Calculated properties

| compound | space group | case | theory | remark | result |
|---|---|---|---|---|---|
| F occupying the oxygen site in amorphous 5:1:6 In-Ga-Zn oxide | - | O site coordinated by two Zn (1.99, 2.12 Å) and two In (2.05, 2.31 Å) in the pristine host | r²SCAN | a learned potential made the glass; not checked against measurements; one site in one model | Fermi level, counted upwards from the conduction band minimum, at which the ion takes two electrons and parts into a neutral O vacancy and a distant ion (charge +1) 0.98 eV |
| clean Si(100)-p(2×2) asymmetric-dimer surface after addition of 10.2 Cl/nm² | - | one impact of a neutral 35 eV Ar atom, normal incidence, impact parameter 1.55 Å to Cl (0.7 Å below the top) and 1.81 Å to another Cl (1.9 Å below the top), slab at 0 K, depths below the host's highest atom, negative above it | r²SCAN molecular dynamics | one trajectory, not a mean | projectile kinetic energy at 1 fs 35.03 eV; projectile kinetic energy at 6 fs 34.96 eV; projectile kinetic energy at 11 fs 34.36 eV; projectile kinetic energy at 16.1 fs 31.76 eV; projectile kinetic energy at 21.5 fs 26.98 eV; projectile kinetic energy at 27.4 fs 24.33 eV |
| tetragonal (P42/nmc) Hf0.5Zr0.5O2 with Sc on 9.38% of the cation sites and V on 9.38% of the cation sites | - | stress-free, one quasi-random Hf13Zr13Sc3V3O64 cell | r²SCAN+rVV10 | - | Q_Bader(Sc), mean 2.14 e; Q_Bader(Hf), mean 2.74 e; Q_Bader(Zr), mean 2.69 e; Q_Bader(V), mean 2.33 e; Q_Bader(O), mean -1.31 e |
| alpha-quartz SiO2 | P3221 | interstitial K, charge 0, spin 1/2, about C1 symmetry, nucleus: K with 7 O at 2.40 to 2.76 Å, part of the defect, 2.93 Å from the atom with the most spin | r²SCAN on HSE06 geometries | this charge is never the stable one | eQV_zz/h for the potassium-39 nucleus -5.25 MHz; integrated spin magnetization in the atom's Voronoi volume 0.003 electrons |
| niobium trialuminide | I4/mmm | Ru replacing Al (Ru(Al)), lowest-energy inequivalent site | r²SCAN | - | Bader charge on Ru -2.77 e; local magnetic moment on Ru 0.63 μ_B; relaxation volume 1.1 Å3; d_min(Ru-Al) 2.64 Å; d_min(Ru-Nb) 2.91 Å |
| amorphous In-Zn oxide (In:Zn = 1:2) | - | In atom (with a share of the trapped electrons; neighbours O at 2.08, 2.08, 2.32 and 2.36 Å; nearest metal In at 2.91 Å; 3.43 Å from the defect) at interstitial H (charge -1; as a hydroxyl; nearest metals Zn at 2.5 Å, Zn at 2.6 Å, Zn at 2.7 Å, Zn at 2.8 Å and Zn at 2.9 Å) | r²SCAN | a learned potential made the glass; it may ionize in a larger cell; metals trap two of the electrons, and in HSE06 such forms are almost never as stable as charge +1; includes a lasting rearrangement of the glass | additional s electron count in the atom's sphere compared with its defect-free value 0.14 |
| alpha-Al2O3 | R-3c | Hf on Al's site next to Zn on Al's site, in its lowest form at each charge | HSE | not checked against measurements | charge-state transition level (+/0) referenced to the VBM 0.42 eV; ∂(ε(+1/0) − E_VBM)/∂P 4 meV/GPa; pressure coefficient of the (+1/0) transition level relative to the conduction band, as depth below the CBM 47 meV/GPa |
| SnS-type PbGeSSe monolayer with an upper Ge–S sublayer and a lower Pb–Se sublayer | - | coherent polarization switching at fixed lattice, s = path length over all atoms | r²SCAN+rVV10 | not checked against measurements | energy change from the start of the path to s = 0.17 Å 32.5 meV per 4-atom cell; energy change from the start of the path to s = 0.32 Å 109.7 meV per 4-atom cell; energy change from the start of the path to s = 0.48 Å 209.1 meV per 4-atom cell; energy change from the start of the path to s = 0.62 Å 288.5 meV per 4-atom cell; energy change from the start of the path to s = 0.77 Å 338.9 meV per 4-atom cell; energy change from the start of the path to s = 0.98 Å 261.6 meV per 4-atom cell |
| monoclinic HfO2(-111) with a hydroxylated surface of 2.3 μ1-OH and 2.3 bridging OH per nm², in which 3.1 OH per nm² were replaced by Cl | - | recoil ejection of Hf from the surface, kick along the outward normal to the Hf atom, which has 5 Hf-O and 2 Hf-Cl bonds to the surface and lies 1.83 Å below the highest atom, 1.31 nm² cell at 0 K, one trajectory after a recoil of 20.13 eV, the departing fragment being the kicked atoms with any ligands that hung on them, less any that have broken away | r²SCAN molecular dynamics | - | sphere-integrated spin magnetization of the escaping fragment at 167.8 fs 0.00 μ_B; sphere-integrated spin magnetization of the escaping fragment at 215.8 fs 0.00 μ_B; sphere-integrated spin magnetization of the escaping fragment at 253.3 fs 0.00 μ_B; sphere-integrated spin magnetization of the escaping fragment at 292.3 fs 0.00 μ_B |
| diffusion of F on interstitial sites along the (011) twin boundary in TiSi2 of C54 type | - | with a the shortest axis and c the longest | GGA-PBEsol | not checked against measurements | migration energy along [100] 1.36 eV; migration energy along [01-1] 1.21 eV |
| W(NtBu)2(NMe2)2 adsorbed on bare Cu2O(111) | - | coverage 0.81 × 10¹⁴ cm⁻², molecular state | HSE06-D3//r²SCAN+rVV10 | not checked against measurements | binding energy to the surface (negative if bound) -3.73 eV |
| bare In0.5Ga0.5As(110) surface | - | Hf atom (bonded to 4 Cl, and to As of the surface) of intact adsorbed HfCl4, adsorption density 0.69 nm⁻² | HSE06 ΔSCF on r²SCAN+rVV10 geometries | its lab check passed, but had no case like this; the alloy is an ordered stand-in; its calibration, in a metal, may not carry over; less sure, as electrons probably drifted into a level that the hole pulls down; less sure for a transition metal in a compound | BE(Hf 4f7/2) relative to E_vac of the surface prior to adsorption (single-line experimental calibration) 21.92 eV |
| single Zr_N substitution in the top atomic plane of the N-terminated (10-11) surface of ε-TaN | - | Zr moves off-site on relaxation | rev-vdW-DF2 | - | Zr z-coordinate relative to the top atoms of the clean slab (positive towards vacuum) 0.96 Å; off-centre displacement of the zirconium atom 1.59 Å; Zr–N NN distance 2.20 Å; Zr–Ta NN distance 2.75 Å; Bader charge on Zr 0.65 e; Δr_max (host atoms) 0.17 Å |
| intermediate complex in the ligand exchange HfH(CH3O)3 + BH3 → HfH2(CH3O)2 + BH2OCH3 in the gas phase | - | singlet state, old and new bonds both present | ωB97X-D3(BJ) | - | scissile Hf–O bond distance 2.08 Å; Hf-O MBO (bond broken on reaction) 0.56; scissile B–H bond distance 1.27 Å; B-H MBO (bond broken on reaction) 0.68; d(Hf–H) for the bond formed by the reaction 2.12 Å; hafnium-hydrogen bond order from Mayer analysis for the bond that the reaction forms 0.28 |
| a-InGaO (In:Ga = 3:1) | - | In atom (bonded to 5 O; 3.76 Å from the defect) at interstitial H (charge -1; as H on metal; nearest metals In at 1.7 Å, In at 2.0 Å, In at 3.0 Å, In at 3.3 Å and In at 3.4 Å) | r²SCAN | such values missed their lab check, which had only other elements; a learned potential made the glass; usually not the lowest form at this charge | indium-115 quadrupolar coupling C_Q 202 MHz; electric-field-gradient (EFG) asymmetry η 0.60 |
| magnesium monoxide | - | S replacing O (S(O)), charge +3, spin 1/2, about C1 symmetry, nucleus: O with 6 Mg at 2.08 to 2.17 Å, 3.35 Å from the atom with the most spin | HSE | this charge is never the stable one | isotropic ¹⁷O hyperfine constant A_iso -1.44 MHz; ¹⁷O anisotropic HFCC A_aniso (A∥ = A_iso + 2A_aniso) -2.78 MHz; integrated spin magnetization in the atom's Voronoi volume 0.015 electrons; integrated p spin density inside the atomic PAW sphere 0.014 electrons |